r2SCAN run on Nb2CN (space group Pm), -2% (100) biaxial strain (remark: doubtful: the k-mesh, or the interpolation on it, may be too coarse) finished: shortest Nb nearest-neighbour distance = 2.109 Å
r2SCAN run on Ta5Nb (space group P2/m) finished: shortest Nb nearest-neighbour distance = 2.846 Å, distance from Nb to its farthest first-shell neighbor = 2.866 Å
PBEsol run on YNbO4 (space group P21) finished: shortest Nb nearest-neighbour distance = 1.920 Å, distance from Nb to its farthest first-shell neighbor = 2.178 Å
r2SCAN run on Hf2Ta3NbC6 (space group Pm) finished: shortest Nb nearest-neighbour distance = 2.247 Å, distance from Nb to its farthest first-shell neighbor = 2.266 Å
r2SCAN run on NbSiC2 (space group Pm) finished: shortest Nb nearest-neighbour distance = 2.023 Å, distance from Nb to its farthest first-shell neighbor = 2.428 Å
PBE+D3(BJ) run on TaNb2Se6 (space group C2/m) finished: shortest Nb nearest-neighbour distance = 2.562 Å, distance from Nb to its farthest first-shell neighbor = 2.665 Å